DFT results

* (001)-oriented AuCa₄Pt surface [C2/c, #15], film 10.9 angstroms in thickness: WC average DOS within approximately ±0.2 eV of the Fermi level 0.572 states/eV per atom